## BaTaAg (P-3m1)
r2SCAN meta-GGA results
remark: the magnetic order is undecided
net magnetic moment: 0.08 μB/atom

## ScSb3S6 (Cmc21)
r2SCAN+rVV10 results
net magnetic moment: 0.00 μB/atom

## WV8Ge (Amm2)
r2SCAN meta-GGA results
net magnetic moment: 0.00 μB/atom

## zinc-blende NiN
r2SCAN meta-GGA results
net magnetic moment: 0.00 μB/atom

## P2O5 (C2)
r2SCAN meta-GGA results
net magnetic moment: 0.00 μB/atom

## Fe3CrAs3 (C2/m)
r2SCAN+rVV10 results
remark: the magnetic order is undecided
net magnetic moment: 1.21 μB/atom

## Al6PtNi6SrO18 (R-3)
HSE06 hybrid DFT results
net magnetic moment: 0.00 μB/atom

## spinel Rh2CoO4
r2SCAN+U results
net magnetic moment: 0.00 μB/atom

## Re2CaBaO6 (P42/nmc)
HSE06 hybrid DFT results
net magnetic moment: 0.00 μB/atom

## GeW2O7 (C2)
r2SCAN+U+rVV10 results
remark: the magnetic order is undecided
net magnetic moment: 0.00 μB/atom

## NiV2Sb2 (P-6m2)
r2SCAN meta-GGA results
net magnetic moment: 0.00 μB/atom

## CoC (P63/mmc)
r2SCAN+rVV10 results
net magnetic moment: 0.54 μB/atom

## Zr2GeN4 (Fd-3m)
r2SCAN meta-GGA results
net magnetic moment: 0.00 μB/atom

## Nb2TiO5 (P1)
r2SCAN+U results
remark: the magnetic order is undecided
net magnetic moment: 0.06 μB/atom

## GeV2O5 (Fddd)
r2SCAN+U results
net magnetic moment: 0.00 μB/atom

## BiInWSe5 (C2/m)
r2SCAN+rVV10 results
net magnetic moment: 0.00 μB/atom